bare ruthenium(0001), reaction Mo(NtBu)2(NMe2)2 → C12H29MoN4* + H* (by C-H scission; Mo(NtBu)2(NMe2)2 = bis(tert-butylimido)bis(dimethylamido)molybdenum), supercell area of 1.57 nm² | r²SCAN+rVV10 | C-H distance at the transition state (a bond that the reaction breaks): 1.53 Å | lower bound on the transition state's imaginary frequency: 994 cm-1
bare tungsten(110), reaction Hf(MeCp)2Me(OMe) → C14H19HfO* + H* (by C-H scission; Hf(MeCp)2Me(OMe) = methoxo(methyl)bis(methylcyclopentadienyl)hafnium), supercell area of 1.13 nm² | r²SCAN+rVV10 (remark: crowded by its periodic images) | C-H distance at the transition state (a bond that the reaction breaks): 1.48 Å | lower bound on the transition state's imaginary frequency: 1054 cm-1 | zero-point correction to the transition-state energy (relative to the separated reactants): -0.26 eV